{"formula": "rutile TiO₂ supercell (16 formula units) with 1 Mg substituting for Ti and 2 F for O", "case": "lowest arrangement found, stress-free, space group C2/m, the ideal rutile cell's axes a ≤ b, single domain at 0 K and fixed strain", "xc": "DFT (LDA)", "remark": "the same calculation in r2SCAN+rVV10 missed its lab check; functionals disagree over twofold along one direction; functionals disagree on whether it's polar; the soft mode is very sensitive to the pseudopotentials; undoped rutile TiO2 comes out much too soft", "smallest principal value of the zero-frequency dielectric tensor": 135, "intermediate principal static dielectric constant": 142, "highest principal value of the static permittivity tensor": 292}
{"formula": "aqueous oxidation of the Ge-Ge bond of GeH(GeH3)(SiH3)-GeH3 (a cluster model of SiGe) by peracetic acid", "case": "3 further explicit waters, etchant at 1 mol/L, one-step oxidation", "xc": "ωB97M-V/SMD//B3LYP-D4", "remark": "this method missed its lab check; probably too high, as this functional overestimates saddles with a long O-O bond", "Gibbs energy of the transition state relative to the separated reactants (2 Ge-O bonds form, Ge-Ge breaks and O-O breaks, 25 °C) [kJ/mol]": 154.0}
{"formula": "Ir(PF₃)₄ dissociation into Ir(PF₃)₃ and PF₃ on the Si-terminated (011) surface of IrSi (lattice axes b < a < c)", "xc": "r²SCAN+rVV10//rev-vdW-DF2", "remark": "the same calculation in rev-vdW-DF2 missed its lab check", "energy barrier for the surface reaction from the adsorbed initial state [eV]": 0.12}
{"formula": "gas-phase addition reaction of MoOCl₃ with SiH₄ giving MoH(SiH₃O)Cl₃", "xc": "transition-state theory with Eckart tunneling on ωB97M-V//ωB97X-D3(BJ)", "remark": "not checked against measurements; may be far slower at low pressure", "log10 of the bimolecular rate constant in cm³/(molecule·s) at 100 °C (high-pressure limit)": -24.2, "log10 of the bimolecular rate constant in cm³/(molecule·s) at 200 °C (high-pressure limit)": -22.0, "log10 of the bimolecular rate constant in cm³/(molecule·s) at 300 °C (high-pressure limit)": -20.5, "log10 of the bimolecular rate constant in cm³/(molecule·s) at 400 °C (high-pressure limit)": -19.5}